Calculations on URuGa5 (space group P4/mmm, #123) with GAM (remark: not the ground state; doubtful) yield an E_f of -0.55 eV atom⁻¹. With rev-vdW-DF2, we obtain for AlGaSe2Te (space group R3m, #160) a volume per atom of 25.3 A^3/atom. With DFT-PBEsol, we obtain for Zr2Co3NiSi4 (space group C222) a crystal density of 6.668 g/cc, a mean nearest-neighbour (NN) spacing of 2.349 Å, a lattice parameter a of 5.240 Å, a lattice parameter b of 9.620 Å, a c-axis length of 5.240 Å and a mean distance d_avg of the 16 nearest atoms from the Zr site of 2.952 Å. With MACE-MPA-0 (machine-learned potential), we obtain for SrEuPd2As2 (space group Imm2, #44) an E_f of -1.00 eV atom⁻¹. With MACE-MPA-0 (machine-learned potential), we obtain for AsAl3N3Sb (space group Cm, #8) a volume per atom of 19.3 A^3/atom. With DFT-PBEsol, we obtain for lutetium disilicate (space group C2/m, #12) an average electron effective mass of 0.46 m_0. With DFT-PBEsol, we obtain for MoCoPt2 (space group Pmm2, #25) (up-down-up-down spin configuration) a magnetic moment per atom of 0.00 μ_B/atom. Calculations on purple plague (gold dialuminide) ((111) biaxial strain, ε = +2%) with MACE-MPA-0 (machine-learned potential) yield an E(ε) − E(0) of 8.980 meV per atom and an average of the two in-plane principal stresses (tension taken as positive) of 3.765 GPa. Calculations on Na2SnI4 (space group Cmmm, #65) with PET-OMat-S (machine-learned potential) yield a volume per atom of 40.1 A^3/atom. Calculations on C7H5NTe5 (space group P-1, #2) with HSE06+D3(BJ) (remark: doubtful: it includes the strain energy of another functional's geometry) yield an E_f of 0.40 eV atom⁻¹. With HSE06+D3(BJ), we obtain for Hf2SnTe6 (space group C2/m, #12) (using the Hf2VTe6 cell parameters) a calculated band gap of 0.00 eV. Calculations on infinite-layer SrCuO2 with DFT-PBEsol yield a C13 of 47.31 GPa, a C33 of 172.6 GPa, a C44 of 53.17 GPa, a Voigt-Reuss-Hill Poisson ratio ν_VRH of 0.261, a longitudinal sound speed in the polycrystalline material of 6.089 km s⁻¹ and a transverse elastic wave velocity in the polycrystal of 3.465 km s⁻¹. With DFT-PBEsol, we obtain for Ba4AsTe2Br (space group I4/mmm, #139) (using the Ba4SbTe2Br cell parameters) a calculated Eg^dir of 0.795 eV. With DFT-PBEsol, we obtain for CMn2 (space group P-3m1, #164) a magnetic moment per atom of 1.17 μ_B/atom. Calculations on RaCrS2 (space group P4/nmm, #129) ((001) biaxial strain, ε = +3%) with DFT-PBEsol yield a magnetic moment per atom of 1.00 μ_B/atom. Calculations on W2Mo2SSe7 (space group P3m1) with GLLB-SC yield an average electron effective mass of 0.65 m_0.